Simulation summary

Task: estimate the hybrid DFT (HSE06) result for Al migration by the vacancy mechanism in ZrO2 (space group P42/nmc) (tetragonal, on Zr's site, paired with a vacancy of Zr, charge -5) (remark: The guest and the vacancy have formal charges of one sign, so they may repel, and be kept together only by the definition; With this defect the whole of the smaller supercell can distort from the tetragonal structure, and fall in r2SCAN by 0.8 eV).
Answer: E_mig along [0 0 1] 2.08 eV and highest transition state energy for dopant hopping 1.92 eV

Task: estimate the DFT (r2SCAN) result for La hopping between interstitial positions in cubic CdTe (space group F-43m) (zinc-blende, q = +3).
Answer: 3D migration energy barrier E_m 0.58 eV